Simulation summary

HSE06+D3(BJ) predicts that monoclinic HfVI₆ [C2/m] (-0.75% isotropic strain within the (0001) plane) has a net spin moment of 0.00 μ_B/atom.
r²SCAN gives K2CdCl2Br2 [I4/mmm] an electron effective mass of 0.47 m0.
r2SCAN+SOC predicts that tetragonal TaNb₂Mo₃ [P4/mmm] has an average volume per atom of 16.7 A^3/atom.
HSE06 gives tetragonal ordered Mg₀.₅Hg₀.₅Se [I4̄2d] a computed band gap Eg of 1.64 eV.
LDA predicts that rhombohedral Pb₂ZnSn₂S₅ [R3̄m] has a DOS within ~0.2 eV of EF of 0.040 states/eV per atom.
revTPSS gives Ga4Se3S [P63mc] a computed lowest direct band-gap energy E_dir of 1.286 eV.
r2SCAN+D3(BJ) predicts that orthorhombic Ta₂NbTiS₈ [Pmm2] has a DOS within ~0.4 eV of EF of 0.348 states/eV per atom, a spin polarization near the Fermi level of -3.28 % and a largest local magnetic moment (spin contribution) of 0.546 μ_B.
r²SCAN predicts that FrCs3Br4 [Cmmm] (-0.75% biaxial strain in the (010) plane) has a frequency of the lowest Γ-point optical mode (negative values denote imaginary frequencies) of 21.48 1/cm, a mean high-frequency relative permittivity of 2.483 and a static refractive index n(0) averaged over directions of 1.576.